Calculations on TaNbNi2Al4 in Cm (at 2.5 GPa) with DFT-PBEsol yield a DOS within ~0.2 eV of E_F of 0.752 states/eV per atom.
With DFT (LDA), we obtain for ordered NbAs₀.₅P₀.₅ in Imm2 (biaxially strained by -1.5% in the (001) plane) a DOS within ~0.2 eV of E_F of 0.182 states/eV per atom, an E_strain of 8.733 meV atom⁻¹ and an average in-plane stress (tensile positive) of -5.633 GPa.
With DFT-PBEsol, we obtain for ordered Rb₀.₅K₀.₅SbO₃ in P4/mmm (remark: doubtful) a DOS within ~0.2 eV of E_F of 0.125 states/eV per atom.
With DFT (r2SCAN), we obtain for CrMoCSi in R3m a DOS within ~0.2 eV of E_F of 0.792 states/eV per atom and an average band velocity magnitude at E_F of 3.160 10⁵ m/s.
Calculations on MoN in P-62m with DFT-PBE yield a DOS within ~0.2 eV of E_F of 0.814 states/eV per atom.
With DFT (LDA), we obtain for SnSSe in P63mc a DOS within ~0.2 eV of E_F of 0.402 states/eV per atom.
With PW91, we obtain for InLiO in P4/mmm (under 2.5 GPa) a DOS within ~0.2 eV of E_F of 0.155 states/eV per atom and an average band velocity magnitude at E_F of 7.695 10⁵ m/s.
Calculations on FeCo₅ in P2/m (sheared by +3.6% between the [010] and [001] axes) with DFT-PBEsol yield a DOS within ~0.2 eV of E_F of 1.054 states/eV per atom, a spin polarization ratio near the Fermi energy of -65.15 %, a largest local spin magnetic moment μ_spin of 2.438 μB, an E_strain of 3.868 meV atom⁻¹ and a shear stress component of 3.241 GPa.
Calculations on HfZrMoN₃ in Imm2 with DFT (r2SCAN) yield a DOS within ~0.2 eV of E_F of 0.384 states/eV per atom.
Calculations on ordered Sr₀.₅Ca₀.₅ in Pmma with DFT-PBE yield a DOS within ~0.2 eV of E_F of 1.237 states/eV per atom and an average band velocity magnitude at E_F of 2.362 10⁵ m/s.
Calculations on Ba2RuSnO6 in Fm-3m with DFT-PBEsol yield a DOS within ~0.2 eV of E_F of 0.455 states/eV per atom, a spin polarization ratio near the Fermi energy of -88.58 % and a largest local spin magnetic moment μ_spin of 1.443 μB.
Calculations on ordered Sn₀.₁₂₅Ge₀.₈₇₅ in Pmm2 with r²SCAN+SOC yield a DOS within ~0.2 eV of E_F of 0.020 states/eV per atom.
With revPBE, we obtain for ZrMoTe₄ in P2/m a DOS within ~0.2 eV of E_F of 0.696 states/eV per atom.
Calculations on GeSb₂Te₄ in R-3m with DFT-PBEsol (remark: doubtful) yield a DOS within ~0.2 eV of E_F of 0.322 states/eV per atom.
With DFT-PBE, we obtain for VZn₃ in Pm-3m (biaxially strained by -4.5% in the (001) plane) a DOS within ~0.2 eV of E_F of 0.494 states/eV per atom, an average band velocity magnitude at E_F of 3.570 10⁵ m/s, an E_strain of 39.72 meV atom⁻¹ and an average in-plane stress (tensile positive) of -11.27 GPa.
With DFT-PBE, we obtain for HfNiGe₂Si₂ in F222 (under 1.5 GPa) a DOS within ~0.2 eV of E_F of 0.563 states/eV per atom.
With DFT-PBEsol, we obtain for Heusler MnNi₂Ge in Fm-3m a DOS within ~0.2 eV of E_F of 0.674 states/eV per atom, an average band velocity magnitude at E_F of 3.986 10⁵ m/s, a spin polarization ratio near the Fermi energy of -25.35 % and a largest local spin magnetic moment μ_spin of 3.204 μB.
Calculations on Rh in P63/mmc with DFT-PBE yield a DOS within ~0.2 eV of E_F of 1.568 states/eV per atom and an average band velocity magnitude at E_F of 3.953 10⁵ m/s.
Calculations on Ga₂SbBN₄ in P-6m2 (at the lattice parameters of Ga₂AlBN₄) with rev-vdW-DF2 yield a DOS within ~0.2 eV of E_F of 0.210 states/eV per atom.
Calculations on β-CoAl (under 3 GPa) with PW91 yield a DOS within ~0.2 eV of E_F of 0.412 states/eV per atom, an average band velocity magnitude at E_F of 2.879 10⁵ m/s, a polarization-averaged intraband plasma energy of 3.984 eV and a ρ_0λ averaged over transport directions of 17.23 10⁻¹⁶ Ω m².
Calculations on AlB₃N₂P₂ in P3m1 with DFT (r2SCAN) yield a DOS within ~0.2 eV of E_F of 0.214 states/eV per atom.
With DFT (LDA), we obtain for RhCo₂ in C2/m (under uniaxial strain of -1% in the [010] direction) a DOS within ~0.2 eV of E_F of 1.638 states/eV per atom, a spin polarization ratio near the Fermi energy of -5.97 % and a largest local spin magnetic moment μ_spin of 1.514 μB.
Calculations on T′-La₂CuO₄ in I4/mmm with WC (remark: doubtful) yield a DOS within ~0.2 eV of E_F of 0.126 states/eV per atom.
With DFT (r2SCAN), we obtain for Ga-II in I-43d (+1% biaxial strain parallel to (111), zero out-of-plane strain) a DOS within ~0.2 eV of E_F of 0.378 states/eV per atom, an E_strain of 0.717 meV atom⁻¹ and an average in-plane stress (tensile positive) of 1.231 GPa.
Calculations on CsBiO₃ in Pm-3m with SCAN (remark: doubtful) yield a DOS within ~0.2 eV of E_F of 0.502 states/eV per atom.
Calculations on Fe₅Co₃ in Im-3m (biaxially strained by +0.8% in the (001) plane) with DFT-PBEsol yield a DOS within ~0.2 eV of E_F of 0.485 states/eV per atom, a spin polarization ratio near the Fermi energy of -34.28 %, a largest local spin magnetic moment μ_spin of 2.659 μB, an E_strain of 1.245 meV atom⁻¹ and an average in-plane stress (tensile positive) of 2.494 GPa.
Calculations on WPtS₄ in P-6m2 with PBE+D3(BJ) yield a DOS within ~0.2 eV of E_F of 0.532 states/eV per atom.
Calculations on L10 NiFe in P4/mmm with RPBE yield a DOS within ~0.2 eV of E_F of 0.656 states/eV per atom, an average band velocity magnitude at E_F of 4.700 10⁵ m/s, a spin polarization ratio near the Fermi energy of -53.06 % and a largest local spin magnetic moment μ_spin of 2.763 μB. As measured, Fe0.5Ni0.5 (alloy, Fm-3m) has an ordered moment of 2.54 μB (single crystal, for Fe, 300 K, disordered, neutron scattering).
With DFT-PBE, we obtain for Pb₂Ga in I4/mmm (remark: doubtful) a DOS within ~0.2 eV of E_F of 0.424 states/eV per atom and an average band velocity magnitude at E_F of 12.57 10⁵ m/s.
With DFT (LDA), we obtain for BaSrCuO₃ in Imm2 a DOS within ~0.2 eV of E_F of 0.115 states/eV per atom.
Calculations on TiN with DFT-PBE yield a DOS within ~0.2 eV of E_F of 0.426 states/eV per atom and an average band velocity magnitude at E_F of 7.000 10⁵ m/s.
Calculations on CuSn₃O₄ in P4mm (biaxially strained by -1% in the (001) plane) with DFT (LDA) yield a DOS within ~0.2 eV of E_F of 0.209 states/eV per atom.